{"compound": "hexagonal GaN", "system": "Sc_{Ga}-O_{N} associate, q = +1", "method": "DFT (r2SCAN)", "remark": "such values missed their lab check", "initial-state N 1s core-level binding energy shift relative to the pristine crystal, averaged over 2 atoms at 2.6 Å from the defect center (lower value of 2 inequivalent site types at that distance) [eV]": -0.02, "initial-state chemical shift of the nitrogen 1s binding energy, referenced to the perfect lattice, for the atom with the higher value of 2 distinct kinds lying 2.6 Å from the centre of the defect [eV]": 0.04, "N 1s E_B(defective) − E_B(pristine) in the initial-state picture for an atom 3.0 Å from the defect centre [eV]": 0.65, "initial-state chemical shift of the N 1s binding energy with respect to the defect-free host, averaged over 4 atoms located 3.3 Å from the center of the defect [eV]": 0.53, "initial-state chemical shift of the N 1s binding energy with respect to the defect-free host, averaged over 2 atoms located 3.7 Å from the center of the defect [eV]": 0.49, "initial-state chemical shift of the N 1s binding energy with respect to the defect-free host, averaged over 2 atoms located 4.0 Å from the center of the defect [eV]": 0.46}